CaHgPbSe3 in P-6 / PBE0@PBE / calculated band gap: 1.37 eV
rhombohedral Bi2Se3 in R-3m / HSE06@PBE / calculated band gap: 0.52 eV; vs measured: band gap = 0.27 eV (tetradymite, 298 K)
HfZrSi2O8 in P-4m2 / HSEsol / calculated band gap: 5.02 eV
Cd4SeTe3 in P3m1, -1% biaxial strain in the (0001) plane / PBE0@PBE / calculated band gap: 1.66 eV
ordered Sn₀.₅Si₀.₅O₂ in Cmmm, uniaxial [100] strain of -0.5% / DFT (r2SCAN) / calculated band gap: 3.03 eV
ZrI₄ in P-43m, biaxially strained by +2% in the (001) plane / PBE0@PBE / calculated band gap: 4.38 eV
AlGa₃As₃Sb in Cm, +1.6% [001] uniaxial strain, lateral dimensions fixed / HSE06@PBE / calculated band gap: 0.89 eV
GaTlSSe in P-6m2, uniaxial [1-100] strain of +2% / PBE+D3(BJ) / calculated band gap: 0.00 eV
GePH₆F, sheet / TPSS / calculated band gap: 4.31 eV
AuAg2Cl3 in Cmcm / PBE0@PBE / calculated band gap: 1.90 eV
ScBN₂ in R3m / GW (G₀W₀@PBE) / calculated band gap: 3.54 eV
6H-SiC in P63mc / hybrid DFT (HSE06) / calculated band gap: 2.96 eV; vs measured: band gap = 2.86 eV (6H, 298 K, indirect)